Computed values

Task: estimate the optB88-vdW//r2SCAN+rVV10 result for bis(acetylacetonato)dioxomolybdenum adsorbed on a full inhibitor layer of aniline (bound by aniline → C6H6N* + ½ H2; 2.7 per nm²), less one molecule per cell, on bare (110) face of tungsten (A = 1.48 nm² per cell) (remark: not checked against measurements).
Answer: non-dissociative adsorption energy (negative if bound) -4.53 eV

Task: estimate the ωB97M-V//r2SCAN+rVV10 result for tetrakis(dimethylamido)hafnium adsorbed on a full inhibitor layer of imidazole (bound by imidazole + OH* → C3H3N2* + H2O; 3.3 per nm²), less one molecule per cell, on amorphous HfO2 surface bearing 6.7 OH groups per nm² (A = 1.19 nm² per cell) (remark: not checked against measurements; a better pose may have been missed; one patch of a glass that a learned potential made).
Answer: non-dissociative adsorption energy (negative if bound) -1.42 eV

Q: What does optB88-vdW//r2SCAN+rVV10 give for MoF6 adsorbed on bare Ru(10-10) (0.92 nm² cell) (remark: not checked against measurements; its electronic state is in doubt; r2SCAN+rVV10's magnetism here may be an artefact)?
A: The non-dissociative adsorption energy (negative if bound) is -2.82 eV.

Q: What does r2SCAN+rVV10 give for tetrakis(dimethylamido)hafnium adsorbed on a full inhibitor layer of 3-hexyne (bound by hexyne + H* → C6H11*; 2.7 per nm²) on a-WO3 surface (4.1 OH nm⁻²) representing the native oxide of tungsten (A = 1.46 nm² per cell) (remark: not checked against measurements; a structure isn't fully relaxed; one patch of a glass that a learned potential made)?
A: The non-dissociative adsorption energy (negative if bound) is -0.75 eV.

Q: What does rev-vdW-DF2//r2SCAN+rVV10 give for H2 adsorbed on methylated amorphous SiO2 (a model of SiOCH), with 2.8 Si-CH3 and 1.4 OH per nm², carrying the product of Mo(CO)6 → Mo(CO)5* + CO (A = 1.45 nm² per cell) (remark: not checked against measurements; one patch of a glass that a learned potential made; the slab may have a lower form)?
A: The non-dissociative adsorption energy (negative if bound) is -0.10 eV.

Q: What does optB88-vdW//r2SCAN+rVV10 give for H2 adsorbed on amorphous Si3N4 with 4.3 NH2 and 4.3 NH per nm², carrying the product of N-H* + Ru(dmpd)2 → N-Ru(dmpd)* + Hdmpd (1.16 nm² cell) (remark: not checked against measurements; one patch of a glass that a learned potential made; the precursor's own reaction is doubtful; the slab has a lower form)?
A: The non-dissociative adsorption energy (negative if bound) is -0.07 eV.

Q: What does rev-vdW-DF2//r2SCAN+rVV10 give for bis(ethylcyclopentadienyl)ruthenium adsorbed on a full inhibitor layer of (dimethylamino)dimethyl(octyl)silane (bound by SiMe2(nOct)(NMe2) → SiC12H28N* + ½ H2; 1.1 per nm²), less one molecule per cell, on clean (100)-oriented TiN surface (A = 1.78 nm² per cell) (remark: not checked against measurements; its electronic state is in doubt)?
A: The non-dissociative adsorption energy (negative if bound) is -1.09 eV.

Q: What does r2SCAN+rVV10 give for tricarbonyl(2,3-dimethylbutadiene)ruthenium adsorbed on uncovered cubic TaN(100) in a distorted form (A = 1.54 nm² per cell) (remark: not checked against measurements; a structure isn't fully relaxed; includes a rearrangement of the surface; its electronic state is in doubt; the adsorbed molecule has a nearly broken bond; the ideal slab's distortion is peculiar to this cell)?
A: The non-dissociative adsorption energy (negative if bound) is -3.55 eV.